First-principles data

Within DFT (r2SCAN), a (110)-oriented surface of YZn4Ga2 (space group Cmmm, no. 65) (film thickness 11.6 Å) is found to have a surface energy of 1.21 J/m². A (110)-oriented surface of La3Pt2Si4 (space group C2/m, no. 12) (film thickness 7.8 Å) was studied in r²SCAN+SOC, where its surface energy equals 1.30 J/m². Within WC, a (100)-oriented surface of HfTaSi (space group P4/nmm, no. 129) (film thickness 11.3 Å) (remark: doubtful: it includes the strain energy of another functional's geometry) is found to have a surface energy of 2.65 J/m². Within rev-vdW-DF2, a (110)-oriented surface of KNa2Sb (space group Fm-3m, no. 225) (film thickness 10.9 Å) (remark: doubtful: it includes the strain energy of another functional's geometry) is found to have a surface energy of 0.42 J/m². A (001)-oriented surface of HfTa5W6 (space group Immm, no. 71) (film thickness 13.7 Å) was studied in GAM (remark: doubtful: it includes the strain energy of another functional's geometry), where its surface energy equals 3.55 J/m². Within PET-MAD-S 1.6 (machine-learned potential), a (11-20)-oriented surface of Nb3V4Sn2 (space group P-3m1, no. 164) (film thickness 6.7 Å) is found to have a surface energy of 2.14 J/m². Within hybrid DFT (HSE06), a (010)-oriented surface of ordered ZnS0.25Se0.75 (space group Cm, no. 8) (film thickness 7.9 Å) is found to have a surface energy of 0.37 J/m². A (100)-oriented surface of Pt8In (space group I4/mmm, no. 139) (film thickness 8.4 Å) was studied in MACE-MPA-0 (machine-learned potential), where its surface energy equals 1.90 J/m². Within DFT-PBEsol, a (110)-oriented surface of Cd4SnSe5 (space group I4/mmm, no. 139) (film thickness 11.4 Å) is found to have a surface energy of 0.28 J/m². Within DFT (r2SCAN), the (100) surface of Fr2WOCl5 (space group I4mm) (7.1 Å film) is found to have a surface energy of 0.11 J/m². A (10-10)-oriented surface of Ba2PdAu6Si (space group R-3m, no. 166) (film thickness 7.6 Å) was studied in SevenNet-l3i5 (machine-learned potential), where its surface energy equals 0.54 J/m². A (001)-oriented surface of ZrNiSi (space group I4/mmm, no. 139) (film thickness 12.9 Å) was studied in SevenNet-l3i5 (machine-learned potential), where its surface energy equals 1.75 J/m². Within DFT-PBEsol, a (100)-oriented surface of CaSn4Se6 (space group Cmm2, no. 35) (film thickness 8.7 Å) is found to have a surface energy of 0.28 J/m². Within PET-OMAD-S (machine-learned potential), a (010)-oriented surface of LiC2HO2 (space group P-1, no. 2) (film thickness 4.7 Å) is found to have a surface energy of 0.29 J/m². Within DFT (r2SCAN), a (110)-oriented surface of HfTa4Ir5 (space group P4/mmm, no. 123) (film thickness 4.1 Å) is found to have a surface energy of 2.72 J/m². A (11-20)-oriented surface of YNi2Cu (space group R-3m, no. 166) (film thickness 4.0 Å) was studied in PET-OMat-S (machine-learned potential), where its surface energy equals 1.54 J/m².